Simulation summary

| crystal | symmetry | functional | volumetric mass density [g/cm3] | energy relative to competing phases [meV/atom] | E_coh [eV atom⁻¹] |
|---|---|---|---|---|---|
| RuNF2 | P21/c | r2SCAN+rVV10 | 5.45 | -63 | 4.64 |